Calculated properties

hexagonal Gd1 Mg1 Pt2 [P6_3/mmc, no. 194] by PBE => volume per atom 20 A^3/atom
hexagonal Cs3 Mo3 Se4 [P6_3/m, no. 176] by r²SCAN => volume per atom 38 A^3/atom
monoclinic I6 K2 Os1 [P2_1/c, no. 14] by PBE => volume per atom 41 A^3/atom
Ba2Cu8S7 [I-4m2] by r²SCAN => volume per atom 18 A^3/atom
tetragonal Be2 Co2 Pt1 [I4/mmm, no. 139] by r²SCAN => volume per atom 10 A^3/atom
rhombohedral Ag1 Cl3 [R-3c, no. 167] by PBE => volume per atom 26 A^3/atom
trigonal Be2 F8 Li1 Na2 Rb1 [P-3m1, no. 164] by r²SCAN => volume per atom 12 A^3/atom
monoclinic Ba3 Co2 Fe1 O8 [P2_1/m, no. 11] by r2SCAN+U => volume per atom 14 A^3/atom
Ti6Sn2N [P-3m1] by r²SCAN => volume per atom 16 A^3/atom
monoclinic Ba1 Pd4 Se6 [C2/m, no. 12] by r²SCAN => volume per atom 25 A^3/atom
tetragonal Mn1 Os4 Ta1 Ti2 [I4/mmm, no. 139] by r²SCAN => volume per atom 15 A^3/atom
orthorhombic Ga1 I1 O1 [Pca2_1, no. 29] by r2SCAN+D4 => volume per atom 24 A^3/atom
monoclinic Co3 Cr1 H4 O8 [Pm, no. 6] by r2SCAN+rVV10 => volume per atom 7 A^3/atom
cubic Co1 Fe1 Rh2 [Fm-3m, no. 225] by r²SCAN => volume per atom 13 A^3/atom
hexagonal Os1 Zn1 [P-6m2, no. 187] by r²SCAN => volume per atom 14 A^3/atom
hexagonal Be1 F1 N1 Na2 [P6_3/mmc, no. 194] by r²SCAN => volume per atom 11 A^3/atom